Simulation summary

KLaSiS4 [No. 11] was studied in r2SCAN+rVV10, where its bulk modulus equals 28 GPa.
Within r²SCAN, MgSi2 [No. 166] is found to have a bulk modulus of 70 GPa.
Within r²SCAN, Y3PtAl3 [C2/m] is found to have a bulk modulus of 77 GPa.
NbCoRu [No. 194] was studied in r²SCAN, where its bulk modulus equals 249 GPa.